DFT results

Task: estimate the HSE06+D3(BJ) result for ReTiSSe₃ (P3m1).
Answer: net magnetic moment μ 0.15 μ_B/atom

Task: estimate the r2SCAN+SOC result for YFe2GeSi (I4mm) (+0.75% biaxial strain in the (001) plane) (remark: doubtful: the cells may be in different spin or electronic states, so their differences needn't come from the stated change).
Answer: net magnetic moment μ 0.31 μ_B/atom